Simulation summary

Compound  Functional  Remark  Reaction energy (each species adsorbed separately) [eV]
elementary step cyclo[C(CHCH₃)CHCHCHCH]* → cyclo[C(CHCH₂)CHCHCHCH]* + H* on the Ru(0001) surface  optB88-vdW//rev-vdW-DF2  not checked against measurements  -0.26
reaction Al(C2H5)* → Al* + C2H5* on Al-terminated γ-TiAl(110)  optB88-vdW//rev-vdW-DF2  this method puts whole depositions too far uphill  1.02